{"formula": "Sb-doped 2H-WSe2 (P63/mmc) with 2.08% of Se sites substituted (6.7×10²⁰ cm⁻³)", "case": "layered bulk, neutral dopants in a periodic supercell, undoped r2SCAN+rVV10 lattice parameters, without SOC", "xc": "LAK on r2SCAN+rVV10 geometries", "remark": "the same calculation in HSE06 missed its lab check", "hole optical effective mass along c from the rigid bands of the pristine host at equal carrier density [mₑ]": 1.14, "optical (conductivity) effective mass of holes normal to the c axis (undoped host, RBA, same carrier density) [mₑ]": 0.730}
{"formula": "heavily Mg-doped InAlP2 (P-4m2) with 3.12% substitution on the Al sublattice (3.4×10²⁰ cm⁻³)", "case": "ordered alloy phase, periodic dopants in the neutral charge state, undoped r2SCAN lattice vectors, spin-orbit effects omitted", "xc": "TASK on r2SCAN geometries", "remark": "the same calculation in HSE06 missed its lab check", "hole optical effective mass along c from the rigid bands of the pristine host at equal carrier density [mₑ]": 0.680, "optical (conductivity) effective mass of holes normal to the c axis (undoped host, RBA, same carrier density) [mₑ]": 0.540}
{"formula": "InGaZnO4 (R3m) with La on 11.1% of the Zn sites (1.4×10²¹ cm⁻³)", "case": "crystal with Ga and Zn in separate layers, periodic array of neutral dopants, at the undoped r2SCAN lattice, no spin-orbit coupling", "xc": "TASK on r2SCAN geometries", "remark": "the same calculation in HSE06 missed its lab check", "c-axis electron conductivity mass of the pristine host under equivalent rigid-band n-type doping [mₑ]": 0.557, "m_opt,⊥c (undoped host, RBA, matched electron concentration) [mₑ]": 0.444}
{"formula": "Zn2SnO4 (P4122) doped with 1.5×10^21 cm^-3 In on Zn sites (6.25% substitution)", "case": "neutral dopants periodically arranged on sites of symmetry 2 with 6-fold oxygen coordination, undoped lattice constants from r2SCAN, SOC omitted", "xc": "r²SCAN", "remark": "the same calculation in HSE06 missed its lab check; another form is close in energy, and other methods may prefer it", "c-axis electron conductivity mass of the pristine host under equivalent rigid-band n-type doping [mₑ]": 0.465, "m_opt,⊥c (undoped host, RBA, matched electron concentration) [mₑ]": 0.474}